crystal  symmetry  case  expt.  theory  remark  result
cubic PdNiZnIn(110) slab  F-43m, No. 216  film 8.7 angstroms in thickness  -  r2SCAN  -  E_surf 1.14 J/m2
monoclinic CsH4AlO2F4  C2/c, No. 15  neutral H interstitial, 24 atoms per supercell, pure elements as reference  -  r2SCAN  -  E_f 2.50 eV
orthorhombic Ni5Al(010) slab  Pmmn, No. 59  film 11.1 angstroms in thickness  -  HSE06  doubtful: it includes the strain energy of another functional's geometry  E_surf 1.65 J/m2
rhombohedral Hf2WAl3  R-3m, No. 166  -  -  r²SCAN+SOC  -  average DOS within approximately ±0.4 eV of the Fermi level 0.561 states/eV per atom
InGa5Te4S2  Cm  sheet, 2 layers  -  r²SCAN+D4  doubtful  CBM depth below vacuum 3.91 eV
BaRuRhP2  I-4m2  (100) surface, 4.0 Å film  -  HSE06  -  calculated bandgap 0.00 eV
TaRu3  P63/mmc  (0001) surface, 6.5 Å film  -  HSE06  doubtful: it includes the strain energy of another functional's geometry  E_surf 2.56 J/m2
rhombohedral YRhAl4Ge2  R-3m, No. 166  -  -  r2SCAN  -  average DOS within approximately ±0.4 eV of the Fermi level 0.243 states/eV per atom
orthorhombic RbHg2InTe4(010) slab  I222, No. 23  film 4.4 angstroms in thickness  -  HSE06  -  E_surf 0.08 J/m2
hexagonal BaPtCu  P-6m2, No. 187  -  -  r2SCAN  -  lattice parameter a 4.354 Å; unit-cell edge length c 4.509 Å
Ba2InO3F  P4/nmm  (100) surface, 8.3 Å film  -  HSE06  -  valence band maximum below the vacuum level 5.00 eV
RuAg2Zn5  C2/m  Ga substituting for Zn (next to 4 Ru and 8 Zn), 1 in 20  -  vdW-DF-cx  doubtful: it includes the strain energy of another functional's geometry  ΔE_sub 0.02 eV
orthorhombic AuCu4Mg2Zn2  Imm2, No. 44  -  -  SevenNet-l3i5 (machine-learned potential)  -  Voigt–Reuss–Hill shear modulus 23.07 GPa; Young's modulus (Voigt–Reuss–Hill average) 63.99 GPa; highest phonon frequency at q = 0 for the cell used in the calculation 304.6 cm^-1; energy of mixing ΔE_mix (reference states: AuCu4Zn4 and AuCu4Mg4, both in space group I4/mmm) -29.87 meV atom⁻¹; ν_VRH 0.387; longitudinal sound velocity vl (polycrystalline) 3.946 km/s
cubic HfCrRuAl  F-43m, No. 216  neutral antisite Hf on the Ru sublattice, 32 atoms per supercell, pure elements as reference  -  LAK  doubtful: it includes the strain energy of another functional's geometry  E_f 3.73 eV
monoclinic Fe7Ni3(100) slab  C2/m, No. 12  film 18.8 angstroms in thickness  -  r2SCAN  doubtful: it includes the strain energy of another functional's geometry  E_surf 2.38 J/m2
monoclinic Na2TlAs(010) slab  P2_1/m, No. 11  film 11.3 angstroms in thickness  -  r²SCAN+D4  -  valence band maximum below the vacuum level 3.47 eV
corundum-type Ti2O3  R-3c, No. 167  Re dopant on a Ti site, site fraction 1/16  -  HSE06  -  average DOS within approximately ±0.4 eV of the Fermi level 0.156 states/eV per atom
NiAs-type PtSn  P6_3/mmc, No. 194  Au dopant on a Sn site, site fraction 1/16  -  AM05  doubtful: it includes the strain energy of another functional's geometry  ΔE_sub 1.36 eV
rhombohedral MgScPd4Sn2(11-20) slab  R-3m, No. 166  film 4.6 angstroms in thickness  -  HSE06  -  calculated bandgap 0.00 eV
tetragonal SrIrCoB2(100) slab  I-4m2, No. 119  film 3.7 angstroms in thickness  -  PBEsol  -  E_surf 2.02 J/m2
tetragonal AuCuIn4(101) slab  P4/mmm, No. 123  film 14.8 angstroms in thickness  -  r²SCAN+D4  -  average DOS within approximately ±0.2 eV of the Fermi level 0.379 states/eV per atom
TaVW4  P4/mmm  (110) surface, 4.4 Å film  -  r²SCAN+SOC  -  work function φ 4.73 eV
Ti2V3Si4  P21/c  (010) surface, 12.8 Å film  -  vdW-DF3-opt2  -  average DOS within approximately ±0.2 eV of the Fermi level 0.672 states/eV per atom
trigonal ordered Sr0.5Ca0.5Si2(11-20) slab  P-3m1, No. 164  film 3.9 angstroms in thickness  -  HSEsol  -  calculated min. direct gap 0.526 eV
Mn4ZnN3  P63/mmc  O substituting for N (site 1 of 2), 16.7% O  -  HSE06  -  total magnetic moment per cell 32.64 μB; maximum site-projected spin moment 4.076 μB
orthorhombic Zn2AlNO2(100) slab  Cmc2_1, No. 36  film 4.7 angstroms in thickness  -  HSE06  -  CBM depth below vacuum 2.69 eV
ThCr2Si2-type HoFe2Si2  I4/mmm  -  a = 3.901, c = 9.921 Å (ThCr2Si2 type)  PBEsol  -  lattice parameter a 3.901 Å; ρ_calc 7.702 g/cm³; average nearest-neighbor distance ⟨dNN⟩ 2.400 Å; minimum interatomic distance 2.243 Å
Ni4GeSi3  Pmn21  -  -  SevenNet-l3i5 (machine-learned potential)  -  Voigt–Reuss–Hill shear modulus 51.58 GPa; Young's modulus (Voigt–Reuss–Hill average) 140.8 GPa; ν_VRH 0.364; longitudinal sound velocity vl (polycrystalline) 6.101 km/s; polycrystalline transverse sound velocity 2.817 km/s; Debye temperature from elastic constants 407.0 K
orthorhombic Fe3B4  Immm, No. 71  -  -  r2SCAN  -  total magnetic moment per atom 0.67 μB per atom
Hf3Rh3Ni2B  P-62m  neutral B-on-Ni antisite, 27-atom cell  -  r²SCAN+rVV10  -  average DOS within approximately ±0.4 eV of the Fermi level 0.361 states/eV per atom
orthorhombic Co4Ni(001) slab  Immm, No. 71  film 6.1 angstroms in thickness  -  PBEsol  -  average nearest-neighbor distance ⟨dNN⟩ 2.361 Å; slab thickness between the outermost nuclei 4.694 Å; minimum interatomic distance 2.347 Å
monoclinic K2ThAu2Te4(100) slab  C2/m, No. 12  film 8.1 angstroms in thickness  -  r2SCAN  -  CBM depth below vacuum 3.68 eV